Simulation summary

A nitrogen-on-gallium antisite defect in Ga1 N1 (charge -2, spin 1, about C1 symmetry, nucleus: Ga with 4 N at 1.91 to 1.93 Å, 2.69 Å from the atom with the most spin) was studied in HSE06 (remark: the state is in doubt; the ground state is unsure; the isotropic part lacks core polarization), where its isotropic ⁶⁹Ga hyperfine coupling a equals 146 MHz and its axial ⁶⁹Ga hyperfine coupling b (A∥ = a + 2b) equals 11.7 MHz.